Ba2AsI (space group R-3m) | r²SCAN+rVV10 | largest principal value of the r2SCAN BTE lattice thermal conductivity tensor at 300 K 2.32 W/mK
fergusonite lanthanum niobate | r²SCAN | largest principal value of the r2SCAN BTE lattice thermal conductivity tensor at 300 K 3.41 W/mK
PtNa2Se2 (space group Cmc21, No. 36) | r²SCAN+rVV10 | largest principal value of the r2SCAN BTE lattice thermal conductivity tensor at 300 K 4.82 W/mK
PbRb2O3 (space group Pnma, No. 62) | r²SCAN | largest principal value of the r2SCAN BTE lattice thermal conductivity tensor at 300 K 1.65 W/mK
TiGe2O6 (space group C2/c, No. 15) | r²SCAN | largest principal value of the r2SCAN BTE lattice thermal conductivity tensor at 300 K 4.86 W/mK | increase in κL from natural abundance to isotopically pure at 300 K in r2SCAN 0.57 %
BaBi2O4 (space group C2/m) | r²SCAN+rVV10 | largest principal value of the r2SCAN BTE lattice thermal conductivity tensor at 300 K 5.07 W/mK
BiScO3 (space group C2/c) | r²SCAN+rVV10 | largest principal value of the r2SCAN BTE lattice thermal conductivity tensor at 300 K 2.69 W/mK
ZnBaOTe (space group P3m1, No. 156), temperature: 300 | r²SCAN | largest principal value of the r2SCAN BTE lattice thermal conductivity tensor at 300 K 3.92 W/mK | isotopically pure average lattice thermal conductivity at 300 K (r2SCAN, BTE) 3.45 W/mK | four-phonon (4ph) share of scattering among the phonons responsible for heat transport at 300 K from the Peierls–Boltzmann equation in r2SCAN 10.8 % | r2SCAN BTE mean free path Λ50 at 50% thermal conductivity accumulation at 300 K 21.7 nm | r2SCAN-BTE κl ∥ a at 300 K 3.92 W/mK | lattice contribution to the thermal conductivity along b at 300 K (Boltzmann transport, r2SCAN meta-GGA) 3.92 W/mK
LaGaTeO6 (space group P-31c) | r²SCAN | largest principal value of the r2SCAN BTE lattice thermal conductivity tensor at 300 K 7.51 W/mK
CdHg2Te2S (space group Cmc21, No. 36) | r²SCAN+rVV10 | largest principal value of the r2SCAN BTE lattice thermal conductivity tensor at 300 K 0.51 W/mK
chalcopyrite lithium aluminum telluride | r²SCAN | largest principal value of the r2SCAN BTE lattice thermal conductivity tensor at 300 K 8.62 W/mK
GeTe2 (germanium ditelluride) (space group I-42d, No. 122) | r²SCAN+rVV10 | largest principal value of the r2SCAN BTE lattice thermal conductivity tensor at 300 K 1.77 W/mK